Cu3Ga3Te4Se2 (C2) by HSE → calculated minimum direct energy gap 1.31 eV, calculated SOC-corrected band gap 1.11 eV
CdIn₂SiN₄ (I4̄2m) by r²SCAN → calculated minimum direct energy gap 1.23 eV
CuGa₃P₂Se₂ (P4̄m2) by HSE → calculated minimum direct energy gap 1.57 eV
Ga2GeSe (I-42d) by HSE → calculated minimum direct energy gap 1.20 eV, calculated SOC-corrected band gap 1.09 eV
TlGaTe2 (I4/mcm) by HSE → calculated minimum direct energy gap 0.90 eV
Al6C3N2 (R-3m) by HSE → calculated minimum direct energy gap 1.39 eV
Ba₂InAlO₅ (barium indium aluminum oxide) (P6₃/mmc) by HSE → calculated minimum direct energy gap 3.43 eV
CuZn₃InS₅ (copper zinc indium sulfide) (P1) by HSE → calculated minimum direct energy gap 2.22 eV, calculated SOC-corrected band gap 2.22 eV